DFT results

[r2SCAN+rVV10] silanol-terminated SiO₂ (α-cristobalite, (101) face) with 4.9 single ≡Si–OH sites per nm², C atom (in C9H21O3Ti; bonded to 3 H and C; one of 6 alike) of the adsorbed product of the step O-SiMe3* + Ti(OiPr)4 → O-Ti(OiPr)3* + SiMe3(OiPr) (earlier: SiMe3(NMe2) binds at O-H and loses NMe2 as HNMe2), surface concentration Γ = 0.61 nm⁻² (remark: the product may have lower forms): d(C–H) = 1.09 Å, C–C bond length = 1.52 Å, Δz above the uppermost heavy atom of the adsorbate-free surface = 1.7 Å